DFT results

Sc6InSnC2 (space group Fm-3m, No. 225), -2% uniaxial deformation along [110] | DFT-PBE | electronic density of states near the Fermi level (within about 0.2 eV): 0.353 states/eV per atom | strain energy: 4.824 meV/atom | σ_uniaxial (tensile > 0): -4.079 GPa
LiRuIn2 (space group Fm-3m), +3% biaxial strain in the (110) plane | DFT-PBEsol | electronic density of states near the Fermi level (within about 0.2 eV): 0.511 states/eV per atom | mean Fermi speed: 6.237 10⁵ m/s | strain energy: 17.60 meV/atom | average in-plane stress (tensile positive): 5.348 GPa
LiBiSe3 (space group R-3c, No. 167) | r2SCAN+rVV10 | electronic density of states near the Fermi level (within about 0.2 eV): 0.481 states/eV per atom
Cs2TlNiF6 (space group Fm-3m) | DFT-r2SCAN | electronic density of states near the Fermi level (within about 0.2 eV): 0.149 states/eV per atom | spin polarization near E_F: 99.78 % | largest local spin magnetic moment μ_spin: 1.272 μ_B
AgInSn2 (space group P-6m2, No. 187), -3% uniaxial deformation along [11-20] | DFT-PBEsol (remark: doubtful) | electronic density of states near the Fermi level (within about 0.2 eV): 0.444 states/eV per atom | strain energy: 1.111 meV/atom
tungsten monophosphide (WP) (space group P-6m2, No. 187), (0001)-plane biaxial strain: +3% | DFT-PBE | electronic density of states near the Fermi level (within about 0.2 eV): 0.464 states/eV per atom | mean Fermi speed: 5.888 10⁵ m/s | strain energy: 30.51 meV/atom | average in-plane stress (tensile positive): 10.58 GPa
Ti2HgC2 (space group P4mm, No. 99), +0.75% uniaxial deformation along [110] | DFT-PBE | electronic density of states near the Fermi level (within about 0.2 eV): 0.301 states/eV per atom | strain energy: 0.663 meV/atom | σ_uniaxial (tensile > 0): 1.649 GPa
BaSrIrO4 (space group I4mm, No. 107), under +4.5% shear between [100] and [001] | revPBE | electronic density of states near the Fermi level (within about 0.2 eV): 0.532 states/eV per atom
NiCuAl (space group I4mm), +1% biaxial strain in the (100) plane | SCAN | electronic density of states near the Fermi level (within about 0.2 eV): 0.440 states/eV per atom | mean Fermi speed: 6.526 10⁵ m/s
CuZnAs (space group F-43m, No. 216), (001)-plane biaxial strain: -1% | DFT-PBE | electronic density of states near the Fermi level (within about 0.2 eV): 0.114 states/eV per atom | strain energy: 0.878 meV/atom | average in-plane stress (tensile positive): -0.594 GPa
InCuH2O2 (space group P-4m2, No. 115), same cell size and shape as NaCuH2O2 | DFT-PBE | electronic density of states near the Fermi level (within about 0.2 eV): 0.125 states/eV per atom
Li3Cu (space group Pm-3m, No. 221) | WC | electronic density of states near the Fermi level (within about 0.2 eV): 0.362 states/eV per atom | G_VRH: 13.01 GPa | polycrystalline Young's modulus (Hill): 34.12 GPa | single-crystal elastic constant C11: 37.01 GPa | single-crystal elastic constant C12: 26.75 GPa | single-crystal elastic constant C44: 23.78 GPa
ZrTiSe4 (space group Cmmm, No. 65) | DFT-PBE (remark: doubtful) | electronic density of states near the Fermi level (within about 0.2 eV): 0.148 states/eV per atom
VHfCN (space group R3m, No. 160) | DFT-PBEsol | electronic density of states near the Fermi level (within about 0.2 eV): 0.439 states/eV per atom | mean Fermi speed: 4.104 10⁵ m/s
MgPb (space group Pmma, No. 51), (001)-plane biaxial strain: +3% | DFT-r2SCAN | electronic density of states near the Fermi level (within about 0.2 eV): 0.410 states/eV per atom | average in-plane stress (tensile positive): 0.708 GPa
niobium(IV) oxide (NbO2) (space group I41/amd, No. 141), -1% uniaxial deformation along [110] | DFT-PBEsol | electronic density of states near the Fermi level (within about 0.2 eV): 0.243 states/eV per atom | strain energy: 0.924 meV/atom | σ_uniaxial (tensile > 0): -2.385 GPa